DFT results

Task: estimate the HSE result for hydrogen interstitial defect in a-In-Ti-O, In/Ti = 5/1 (mean over samples, Fermi level at the conduction band minimum, against ½H2) (remark: a learned potential made the glass; not checked against measurements; single trapped electrons weren't searched, and may be lower in hybrids).
Answer: ΔEf of the most stable configuration among the sites, q = +1 -1.11 eV and energy of formation at the most favourable site (charge -1, only the hydride included at -1) 0.68 eV

Q: What does HISS give for H_i in a-In-Hf-Zn-O (In:Hf:Zn = 3:1:2) (structure 5, 145 atoms per cell, EF = EC, μ = ½E(H2)) (remark: a learned potential made the glass; not checked against measurements; includes a lasting rearrangement of the glass)?
A: The lowest formation energy over all sites for a hydroxyl next to two trapped electrons at charge -1 is -0.66 eV.

Task: estimate the DD-PBE0 result for hydrogen interstitial defect in a-In-Hf-O, In/Hf = 5/1 (structure 5, 155 atoms per cell, EF = EC, μ = ½E(H2)) (remark: a learned potential made the glass; not checked against measurements).
Answer: ΔEf of the most stable configuration among the sites, q = +1 -0.70 eV, energy of formation at the most favourable site (charge -1, only the hydride included at -1) 0.43 eV and lowest formation energy over all sites for a hydroxyl next to two trapped electrons at charge -1 -0.05 eV

Q: What does DD-PBE0 give for H_i in a-In-Si-Zn-O (In:Si:Zn = 3:1:2) (structure 4, 145 atoms per cell, EF = EC, μ = ½E(H2)) (remark: a learned potential made the glass; not checked against measurements; includes a lasting rearrangement of the glass)?
A: The lowest formation energy over all sites for a hydroxyl next to two trapped electrons at charge -1 is -0.39 eV.

Task: estimate the r²SCAN result for hydrogen interstitial defect in a-Sn-Zn-O, Sn/Zn = 1/1 (structure 2, 155 atoms per cell, EF = EC, μ = ½E(H2)) (remark: a learned potential made the glass; not checked against measurements; corrected for the glass's own relaxation).
Answer: energy of formation at the most favourable site (charge -1, only the hydride included at -1) 0.74 eV

Q: What does HISS give for interstitial hydrogen in amorphous InGaZnO4 (structure 8, 168 atoms per cell, EF = EC, μ = ½E(H2)) (remark: a learned potential made the glass; not checked against measurements)?
A: The energy of formation at the most favourable site (charge -1, only the hydride included at -1) is 0.45 eV.

Task: estimate the HSE result for H_i in a-In-Ga-Zn-O (In:Ga:Zn = 5:1:6) (structure 2, 162 atoms per cell, EF = EC, μ = ½E(H2)) (remark: a learned potential made the glass; not checked against measurements; includes a lasting rearrangement of the glass).
Answer: lowest formation energy over all sites for a hydroxyl next to two trapped electrons at charge -1 -0.09 eV

Q: What does HISS give for interstitial H in amorphous In-Sn oxide (In:Sn = 5:1) (155-atom sample no. 3, Fermi level at the conduction band minimum, against ½H2) (remark: a learned potential made the glass; not checked against measurements)?
A: The ΔEf of the most stable configuration among the sites, q = +1 is -1.42 eV and the energy of formation at the most favourable site (charge -1, only the hydride included at -1) is 0.69 eV.